Calculated properties

## BaAlTaO₅ (C2/c), electrons
r2SCAN+SOC results
Seebeck coefficient at 600 K (doping 1e+18 per cm³): -765 μV/K
Seebeck coefficient at 600 K (doping 1e+19 per cm³): -567 μV/K
Seebeck coefficient at 600 K (doping 1e+20 per cm³): -368 μV/K
Seebeck coefficient at 600 K (doping 1e+21 per cm³): -166 μV/K